Simulation summary

| Compound | Symmetry | Theory | Remark | Alloy formation enthalpy from the Cm parent compounds W₄Se₃Te₅ and W₄S₃Te₅ [meV per atom] |
|---|---|---|---|---|
| W₄SeS₂Te₅ | Cm, no. 8 | PET-OMat-S (machine-learned potential) | doubtful: it includes the strain energy of another functional's geometry | 0.572 |